DFT results

Calculations on Fd-3m Si_(1−x)Mn_x with x = 1.56% (7.7×10²⁰ substitutional Mn atoms per cm³) (periodic dopant array, charge state q = 0, cell fixed to the undoped r2SCAN lattice, local symmetry -43m, no SOC) with LAK on r2SCAN geometries (remark: not checked against measurements; the valence band edge is ill-defined) yield a computed centre of the second-lowest majority-spin Mn d defect level in the gap relative to the valence-band edge of 0.63 eV, a computed bottom of the second-lowest majority-spin Mn d level in the gap (above the valence band edge) of 0.51 eV, a computed top of the second-lowest majority-spin Mn d level in the gap (above the valence band edge) of 0.78 eV, a filling of the second-lowest majority-spin Mn d level in the gap of 1.0 % and a share on Mn of the second-lowest majority-spin Mn d level in the gap of 29 %.